First-principles data

Crystal	Case	Functional	Remark	Zn 2p3/2 BE (vs. E_vac of the adsorbate-free surface, one-point calibration to experiment) [eV]
pristine surface of amorphous InGaZnO4	surface Zn atom (bonded to 5 O; 3.0 Å below the adsorbate-free surface's top heavy atom) beside reacted AlEt3 (split into C4H10Al (on O) and C2H5 (on Ga)), adsorbate coverage of 0.86 per nm²	HSE06 ΔSCF on r2SCAN+rVV10 geometries	its lab check passed, but had no case like this; one small patch, and a learned potential made the glass; its calibration, in a metal, may not carry over; other products may be lower	1027.46
hydroxylated wurtzite ZnO(0001) surface with 5.6 OH per nm² in bridge sites	surface Zn atom (bonded to 4 O; 1.2 Å below the adsorbate-free surface's top heavy atom; one of 3 alike) beside reacted AlMe2Cl (split into C2H6Al (on O) and Cl (on Zn)), adsorbate coverage of 0.92 per nm²	HSE06 ΔSCF on r2SCAN+rVV10 geometries	its lab check passed, but had no case like this; the slab has an unscreened polarization field; the slab's own field lowers the top's lines by roughly 0.2 eV against the substrate's; its calibration, in a metal, may not carry over; other products may be lower	1024.60